{"compound": "near-interface Si dangling bond backed by three Si, HfO₂ on Si(001)", "system": "0.6 Å into the Si from interface 1, the upper (001) face of Si against HfO2, total charge 0, reaction: Si-H → bare Si + H on a nearby anion", "method": "r2SCAN + transition-state theory with a kT/h prefactor", "remark": "one path at one site in one model; the same calculation in HSE06 missed its lab check", "log10 of the forward rate constant (s⁻¹) from the ZPE-corrected barrier at 125 °C": 2.0, "log10 of the forward rate constant (s⁻¹) from the ZPE-corrected barrier at 400 °C": 6.7}
{"compound": "a Ge dangling bond (backed by two Ge and one O) near the interface of Al2O3 on Ge(001)", "system": "0.3 Å into the Ge from interface 2, the lower (001) face of Ge against Al2O3, total charge 0, reaction: Ge-H + HF → Ge-F + H2", "method": "HSE06 + transition-state theory with a kT/h prefactor", "remark": "one path at one site in one model; the reactants have a lower arrangement; not checked against measurements", "log10 of the forward rate constant (s⁻¹) from the ZPE-corrected barrier at 125 °C": -3.4, "log10 of the forward rate constant (s⁻¹) from the ZPE-corrected barrier at 400 °C": 3.5}
{"compound": "Si dangling bond back-bonded to three C atoms near the interface of SiO₂ on the polar (0001) and (000-1) faces of 4H-SiC", "system": "0.8 Å into the 4H-SiC from interface 1, the Si face, (0001), of 4H-SiC against SiO2, total charge 0, reaction: among the atoms of Si-H + H2S, a step that breaks Si-H and S-H and forms Si-H, Si-S and O-H", "method": "r2SCAN+rVV10 + transition-state theory with a kT/h prefactor", "remark": "one path at one site in one model; a more direct path may be much lower; not checked against measurements", "log10 of the forward rate constant (s⁻¹) from the ZPE-corrected barrier at 125 °C": -3.9, "log10 of the forward rate constant (s⁻¹) from the ZPE-corrected barrier at 400 °C": 3.2, "common logarithm of the zero-point-corrected back-reaction rate in s⁻¹ at 125 °C": 8.7, "common logarithm of the zero-point-corrected back-reaction rate in s⁻¹ at 400 °C": 10.7}
{"compound": "Si DB backed by three O atoms near the Si₀.₇₅Ge₀.₂₅(110)/SiO₂ interface, Si₀.₇₅Ge₀.₂₅ strained to Si", "system": "4.3 Å into the amorphous SiO2 from interface 2, total charge 0, reaction: Si-Cl + H2O → Si-OH + HCl", "method": "r2SCAN + transition-state theory with a kT/h prefactor", "remark": "one path at one site in one model; an end point may not be fully relaxed; not checked against measurements", "log10 of the forward rate constant (s⁻¹) from the ZPE-corrected barrier at 125 °C": 0.5, "log10 of the forward rate constant (s⁻¹) from the ZPE-corrected barrier at 400 °C": 5.8, "common logarithm of the zero-point-corrected back-reaction rate in s⁻¹ at 125 °C": 5.3, "common logarithm of the zero-point-corrected back-reaction rate in s⁻¹ at 400 °C": 8.7}
{"compound": "normal Hf-O bond near the amorphous HfO₂/amorphous SiO₂ interface (model 2)", "system": "0.9 Å into the amorphous HfO2 from interface 1, total charge 0, reaction: among the atoms of Hf-O + H2, a step that breaks Hf-O and H-H and forms Hf-O, Hf-H, Hf-O and O-H", "method": "RPBE + transition-state theory with a kT/h prefactor", "remark": "one path at one site in one model; a more direct path may be much lower; may include a change elsewhere in the stack; not checked against measurements", "log10 of the forward rate constant (s⁻¹) from the ZPE-corrected barrier at 125 °C": 3.9, "log10 of the forward rate constant (s⁻¹) from the ZPE-corrected barrier at 400 °C": 7.8}
{"compound": "oxygen vacancy near the a-La₂O₃/a-SiO₂ interface", "system": "1.2 Å into the amorphous SiO2 from interface 1, total charge 0, reaction: Si-Si + HF → Si-F + H-Si", "method": "HISS + transition-state theory with a kT/h prefactor", "remark": "one path at one site in one model; may include a change elsewhere in the stack; not checked against measurements", "log10 of the forward rate constant (s⁻¹) from the ZPE-corrected barrier at 125 °C": -6.9, "log10 of the forward rate constant (s⁻¹) from the ZPE-corrected barrier at 400 °C": 1.4}
{"compound": "an N dangling bond (backed by two Ga and one Al) near the interface of Al2O3 on Al0.25Ga0.75N(0001)", "system": "1.1 Å into the Al0.25Ga0.75N from interface 2, the N face, (000-1), of Al0.25Ga0.75N against Al2O3, total charge 0, reaction: N-H → bare N + H on a nearby anion", "method": "HSE06 + transition-state theory with a kT/h prefactor", "remark": "one path at one site in one model; not checked against measurements", "log10 of the forward rate constant (s⁻¹) from the ZPE-corrected barrier at 125 °C": -12.5, "log10 of the forward rate constant (s⁻¹) from the ZPE-corrected barrier at 400 °C": -1.9}
{"compound": "a regular Al-Sn bond near the interface of amorphous Al2O3 on SnO(001)", "system": "0.7 Å into the SnO from interface 1, total charge 0, reaction: Al-Sn + HF → Al-F + H-Sn", "method": "RPBE + transition-state theory with a kT/h prefactor", "remark": "one path at one site in one model; may include a change elsewhere in the stack; more than one step, with one saddle converged; not checked against measurements", "log10 of the forward rate constant (s⁻¹) from the ZPE-corrected barrier at 125 °C": -13.4, "log10 of the forward rate constant (s⁻¹) from the ZPE-corrected barrier at 400 °C": -2.4}
{"compound": "O vacancy near the a-HfO₂/monolayer-WS₂ interface", "system": "1.6 Å into the amorphous HfO2 from interface 2, total charge +1, reaction: H in the O vacancy → the vacancy + H on a nearby anion", "method": "r2SCAN+rVV10 + transition-state theory with a kT/h prefactor", "remark": "one path at one site in one model; may include a change elsewhere in the stack; not checked against measurements", "log10 of the forward rate constant (s⁻¹) from the ZPE-corrected barrier at 125 °C": -19.6, "log10 of the forward rate constant (s⁻¹) from the ZPE-corrected barrier at 400 °C": -6.1}
{"compound": "threefold-coordinated Ga atom with one dangling bond and three N neighbours, near the interface between HfO₂ and GaN(0001)", "system": "0.7 Å into the GaN from interface 1, the Ga face, (0001), of GaN against HfO2, total charge 0, reaction: Ga-H → bare Ga + H on a nearby anion", "method": "HISS + transition-state theory with a kT/h prefactor", "remark": "one path at one site in one model; not checked against measurements", "log10 of the forward rate constant (s⁻¹) from the ZPE-corrected barrier at 125 °C": -18.3, "log10 of the forward rate constant (s⁻¹) from the ZPE-corrected barrier at 400 °C": -5.3}
{"compound": "three-coordinated Si defect (2 × Si, 1 × O neighbors) near the interface of Si(001) with HfSiO₄", "system": "0.7 Å into the Si from interface 1, the upper (001) face of Si against HfSiO4, total charge 0, reaction: Si-H + HCl → Si-Cl + H2", "method": "HSE06 + transition-state theory with a kT/h prefactor", "remark": "one path at one site in one model; not checked against measurements", "log10 of the forward rate constant (s⁻¹) from the ZPE-corrected barrier at 125 °C": 4.3, "log10 of the forward rate constant (s⁻¹) from the ZPE-corrected barrier at 400 °C": 8.1}
{"compound": "silicon dangling bond with two O back-bonds and one Si back-bond near the SiO₂/Si(111) interface", "system": "1.4 Å into the amorphous SiO2 from interface 1, total charge -1, reaction: Si-H + H in a bond of the channel → bare Si + H2", "method": "r2SCAN + transition-state theory with a kT/h prefactor", "remark": "one path at one site in one model; the bonds that change differ from those named; a lower spin state wasn't relaxed; the same calculation in HSE06 missed its lab check", "log10 of the forward rate constant (s⁻¹) from the ZPE-corrected barrier at 125 °C": -5.1, "log10 of the forward rate constant (s⁻¹) from the ZPE-corrected barrier at 400 °C": 2.5}
{"compound": "O vacancy near the amorphous SiO₂/β-Ga₂O₃(2̄01) interface", "system": "0.9 Å into the β-Ga2O3 from interface 2, total charge +1, reaction: H in the O vacancy → the vacancy + H on a nearby anion", "method": "HSE06 + transition-state theory with a kT/h prefactor", "remark": "one path at one site in one model; not checked against measurements", "log10 of the forward rate constant (s⁻¹) from the ZPE-corrected barrier at 125 °C": -5.8, "log10 of the forward rate constant (s⁻¹) from the ZPE-corrected barrier at 400 °C": 2.1}
{"compound": "regular Si-O bond near the interface of SiO₂ on Si₀.₅Ge₀.₅(001) strained to Si", "system": "0.6 Å into the Si0.5Ge0.5 from interface 1, total charge 0, reaction: Si-O + NH3 → Si-NH2 + H-O", "method": "r2SCAN+rVV10 + transition-state theory with a kT/h prefactor", "remark": "one path at one site in one model; the bonds that change differ from those named; more than one step, with one saddle converged; not checked against measurements", "log10 of the forward rate constant (s⁻¹) from the ZPE-corrected barrier at 125 °C": -7.4, "log10 of the forward rate constant (s⁻¹) from the ZPE-corrected barrier at 400 °C": 1.1}
{"compound": "threefold-coordinated Ga atom with one dangling bond and three As neighbours, near the interface between HfO₂ and GaAs(110)", "system": "1.0 Å into the GaAs from interface 1, the upper (110) face of GaAs against HfO2, total charge +1, reaction: Ga-H + H on an anion → bare Ga + H2", "method": "HISS + transition-state theory with a kT/h prefactor", "remark": "one path at one site in one model; the reactants have a lower arrangement; not checked against measurements", "log10 of the forward rate constant (s⁻¹) from the ZPE-corrected barrier at 125 °C": 6.5, "log10 of the forward rate constant (s⁻¹) from the ZPE-corrected barrier at 400 °C": 9.4}
{"compound": "dangling bond on an As atom back-bonded to one As, one Ga and one In, near the interface between Al₂O₃ and In₀.₅Ga₀.₅As(001) terminated by As", "system": "1.3 Å into the In0.5Ga0.5As from interface 1, the upper As-terminated (001) face of In0.5Ga0.5As against Al2O3, total charge 0, reaction: As-H + NH3 → As-NH2 + H2", "method": "HSE06 + transition-state theory with a kT/h prefactor", "remark": "one path at one site in one model; may include a change elsewhere in the stack; not checked against measurements", "log10 of the forward rate constant (s⁻¹) from the ZPE-corrected barrier at 125 °C": -13.8, "log10 of the forward rate constant (s⁻¹) from the ZPE-corrected barrier at 400 °C": -2.7, "common logarithm of the zero-point-corrected back-reaction rate in s⁻¹ at 125 °C": -1.1, "common logarithm of the zero-point-corrected back-reaction rate in s⁻¹ at 400 °C": 4.8}
{"compound": "regular Ga–O bond near the Al₂SiO₅/GaN(0001) interface", "system": "0.1 Å into the amorphous Al2SiO5 from interface 1, the Ga face, (0001), of GaN against Al2SiO5, total charge 0, reaction: Ga-O + H2 → Ga-H + H-O", "method": "RPBE + transition-state theory with a kT/h prefactor", "remark": "one path at one site in one model; not checked against measurements", "log10 of the forward rate constant (s⁻¹) from the ZPE-corrected barrier at 125 °C": -3.1, "log10 of the forward rate constant (s⁻¹) from the ZPE-corrected barrier at 400 °C": 3.6}
{"compound": "a Ge dangling bond (backed by two Ge and one O) near the interface of GeO2 on Ge(001)", "system": "0.9 Å into the Ge from interface 1, total charge 0, reaction: Ge• + HF → Ge-F + H", "method": "HISS + transition-state theory with a kT/h prefactor", "remark": "one path at one site in one model; a route with other bond changes is lower; the path isn't fully converged; more than one step, with one saddle converged; not checked against measurements", "log10 of the forward rate constant (s⁻¹) from the ZPE-corrected barrier at 125 °C": -7.8, "log10 of the forward rate constant (s⁻¹) from the ZPE-corrected barrier at 400 °C": 0.9}
{"compound": "near-interface Ge dangling bond with two Si and one Ge back-bonds at SiO₂ on strain-relaxed Si₀.₂₅Ge₀.₇₅(001)", "system": "0.9 Å into the Si0.25Ge0.75 from interface 1, total charge 0, reaction: Ge-H + H′2 → Ge-H′ + HH′", "method": "r2SCAN+rVV10 + transition-state theory with a kT/h prefactor", "remark": "one path at one site in one model; the same calculation in HSE06 missed its lab check", "log10 of the forward rate constant (s⁻¹) from the ZPE-corrected barrier at 125 °C": -24.2, "log10 of the forward rate constant (s⁻¹) from the ZPE-corrected barrier at 400 °C": -8.8}
{"compound": "an As dangling bond (backed by two Ga) near the interface of Al2O3 on As-terminated GaAs(001)", "system": "0.7 Å into the GaAs from interface 1, the upper As-terminated (001) face of GaAs against Al2O3, total charge -1, reaction: As-H + H in a bond of the channel → bare As + H2", "method": "r2SCAN + transition-state theory with a kT/h prefactor", "remark": "one path at one site in one model; the bonds that change differ from those named; the H2 is bound to the site; an end point may not be fully relaxed; more than one step, with one saddle converged; not checked against measurements", "log10 of the forward rate constant (s⁻¹) from the ZPE-corrected barrier at 125 °C": -6.0, "log10 of the forward rate constant (s⁻¹) from the ZPE-corrected barrier at 400 °C": 2.0}
{"compound": "an N dangling bond (backed by two Si) near the interface of Si3N4 on GaN(1-100)", "system": "3.1 Å into the amorphous Si3N4 from interface 1, total charge 0, reaction: N• + H2 → N-H + H", "method": "r2SCAN + transition-state theory with a kT/h prefactor", "remark": "one path at one site in one model; not checked against measurements", "log10 of the forward rate constant (s⁻¹) from the ZPE-corrected barrier at 125 °C": 9.8, "log10 of the forward rate constant (s⁻¹) from the ZPE-corrected barrier at 400 °C": 11.3, "common logarithm of the zero-point-corrected back-reaction rate in s⁻¹ at 125 °C": 2.3, "common logarithm of the zero-point-corrected back-reaction rate in s⁻¹ at 400 °C": 6.9}
{"compound": "an O vacancy near the interface of HfO2/SiO2 on Si0.5Ge0.5(001) strained to Si", "system": "0.3 Å into the Si0.5Ge0.5 from interface 1, the upper (001) face of Si0.5Ge0.5 against SiO2, total charge +1, reaction: Si-H-Si → Si-Si + H on a nearby anion", "method": "r2SCAN + transition-state theory with a kT/h prefactor", "remark": "one path at one site in one model; not checked against measurements", "log10 of the forward rate constant (s⁻¹) from the ZPE-corrected barrier at 125 °C": -14.5, "log10 of the forward rate constant (s⁻¹) from the ZPE-corrected barrier at 400 °C": -3.1}
{"compound": "single nitrogen vacancy near the interface of fully strained Al₀.₅Ga₀.₅N on (0001)-oriented GaN", "system": "1.6 Å into the GaN from interface 1, the Ga face, (0001), of GaN against Al0.5Ga0.5N, total charge +2, reaction: H in the N vacancy → the vacancy + H on a nearby anion", "method": "HISS + transition-state theory with a kT/h prefactor", "remark": "one path at one site in one model; not checked against measurements", "log10 of the forward rate constant (s⁻¹) from the ZPE-corrected barrier at 125 °C": -20.3, "log10 of the forward rate constant (s⁻¹) from the ZPE-corrected barrier at 400 °C": -6.5, "common logarithm of the zero-point-corrected back-reaction rate in s⁻¹ at 125 °C": 1.1, "common logarithm of the zero-point-corrected back-reaction rate in s⁻¹ at 400 °C": 6.2}
{"compound": "a Si dangling bond (backed by two N and one O) near the interface of Si4O5N2 on Si(001)", "system": "1.9 Å into the amorphous Si4O5N2 from interface 1, total charge 0, reaction: Si• + H2S → Si-SH + H", "method": "r2SCAN+rVV10 + transition-state theory with a kT/h prefactor", "remark": "one path at one site in one model; not checked against measurements", "log10 of the forward rate constant (s⁻¹) from the ZPE-corrected barrier at 125 °C": 7.8, "log10 of the forward rate constant (s⁻¹) from the ZPE-corrected barrier at 400 °C": 10.1}